Cr5TlTe6Se2 [No. 12] by PBE => largest site-resolved magnetic moment 3.01 μ_B, magnetisation μ0M 0.49 T, Fermi-level spin polarization magnitude 92 %, energy gain of the FM state over the most stable alternative spin configuration 9 meV per magnetic atom
CrLi2Cl4 [No. 12] by r²SCAN+U => largest site-resolved magnetic moment 3.45 μ_B, magnetisation μ0M 0.00 T, energy gain of the FM state over the most stable alternative spin configuration -8 meV per magnetic atom
Fe2MnS4 [No. 121] by r²SCAN+rVV10 => largest site-resolved magnetic moment 4.00 μ_B, magnetisation μ0M 0.00 T, energy gain of the FM state over the most stable alternative spin configuration -461 meV per magnetic atom
CrRuAs [P-62m] by r²SCAN => largest site-resolved magnetic moment 3.26 μ_B, magnetisation μ0M 0.00 T, Fermi-level spin polarization magnitude 0.0 %, energy gain of the FM state over the most stable alternative spin configuration -73 meV per magnetic atom
VCuF8 [No. 12] by r²SCAN+U => largest site-resolved magnetic moment 1.16 μ_B, magnetisation μ0M 0.00 T, energy gain of the FM state over the most stable alternative spin configuration -144.1 meV per magnetic atom
SrCrB2O6 [No. 2] by r²SCAN+U (remark: the magnetic order is undecided) => largest site-resolved magnetic moment 1.75 μ_B, magnetisation μ0M 0.21 T, energy gain of the FM state over the most stable alternative spin configuration 0.0 meV per magnetic atom
Ra3BaCo4O12 [Pmm2] by r²SCAN+U (remark: the magnetic order is undecided) => largest site-resolved magnetic moment 0.98 μ_B, magnetisation μ0M 0.00 T, energy gain of the FM state over the most stable alternative spin configuration 0.0 meV per magnetic atom
ZnZr [No. 166] by r²SCAN+rVV10 => largest site-resolved magnetic moment 0.67 μ_B, magnetisation μ0M 0.06 T, Fermi-level spin polarization magnitude 3 %, energy gain of the FM state over the most stable alternative spin configuration 50 meV per magnetic atom
Pt2MnZr [No. 225] by r²SCAN (remark: the magnetic order is undecided) => largest site-resolved magnetic moment 4.26 μ_B, magnetisation μ0M 0.00 T, Fermi-level spin polarization magnitude 0.0 %, energy gain of the FM state over the most stable alternative spin configuration -1 meV per magnetic atom
MnNiRhGe [F-43m] by r²SCAN => largest site-resolved magnetic moment 3.80 μ_B, magnetisation μ0M 1.09 T, Fermi-level spin polarization magnitude 53 %, energy gain of the FM state over the most stable alternative spin configuration 39 meV per magnetic atom
V2CrAlO6 [No. 146] by r²SCAN+U => largest site-resolved magnetic moment 2.35 μ_B, magnetisation μ0M 0.12 T, energy gain of the FM state over the most stable alternative spin configuration -28.4 meV per magnetic atom
AcCrO3 [No. 221] by r²SCAN+U => largest site-resolved magnetic moment 2.36 μ_B, magnetisation μ0M 0.00 T, energy gain of the FM state over the most stable alternative spin configuration -113 meV per magnetic atom
NiCuF6 [No. 2] by r²SCAN (remark: the magnetic order is undecided) => largest site-resolved magnetic moment 1.05 μ_B, magnetisation μ0M 0.13 T, Fermi-level spin polarization magnitude 100 %, energy gain of the FM state over the most stable alternative spin configuration -100 meV per magnetic atom
KEu2F7 [Cmmm] by r²SCAN => largest site-resolved magnetic moment 5.85 μ_B
CuLa2Br [No. 166] by r²SCAN => largest site-resolved magnetic moment 0.19 μ_B, magnetisation μ0M 0.05 T, Fermi-level spin polarization magnitude 38 %, energy gain of the FM state over the most stable alternative spin configuration 0.0 meV per magnetic atom
NiSe [P4/nmm] by r²SCAN => largest site-resolved magnetic moment 0.79 μ_B, magnetisation μ0M 0.00 T, Fermi-level spin polarization magnitude 0.0 %, energy gain of the FM state over the most stable alternative spin configuration -23 meV per magnetic atom
NiFe3Y2 [No. 166] by r²SCAN => largest site-resolved magnetic moment 2.67 μ_B, magnetisation μ0M 0.74 T, Fermi-level spin polarization magnitude 52 %, energy gain of the FM state over the most stable alternative spin configuration 73.3 meV per magnetic atom
Ni2Mg7O10 [No. 123] by r²SCAN => largest site-resolved magnetic moment 1.76 μ_B, magnetisation μ0M 0.00 T, energy gain of the FM state over the most stable alternative spin configuration -178 meV per magnetic atom
Nb3V3O13 [Cm] by r²SCAN => largest site-resolved magnetic moment 1.01 μ_B, magnetisation μ0M 0.17 T, Fermi-level spin polarization magnitude 71 %, energy gain of the FM state over the most stable alternative spin configuration 0.0 meV per magnetic atom
Li6FeCl8 [Fm-3m] by r²SCAN+U => largest site-resolved magnetic moment 3.61 μ_B, magnetisation μ0M 0.00 T, energy gain of the FM state over the most stable alternative spin configuration -1 meV per magnetic atom
Fe6Li7O13 [No. 1] by HSE06 => largest site-resolved magnetic moment 3.99 μ_B, magnetisation μ0M 0.05 T
PaGeO4 [I41/amd] by r²SCAN => largest site-resolved magnetic moment 0.82 μ_B, magnetisation μ0M 0.00 T, energy gain of the FM state over the most stable alternative spin configuration -3 meV per magnetic atom
Sr5Mn5Zn4Ge10 [I-4] by r²SCAN => largest site-resolved magnetic moment 3.93 μ_B, magnetisation μ0M 0.48 T, Fermi-level spin polarization magnitude 34 %, energy gain of the FM state over the most stable alternative spin configuration 6 meV per magnetic atom
Cr2ScTe4 [No. 12] by PBE => largest site-resolved magnetic moment 3.25 μ_B, magnetisation μ0M 0.44 T, Fermi-level spin polarization magnitude 75 %, energy gain of the FM state over the most stable alternative spin configuration 35 meV per magnetic atom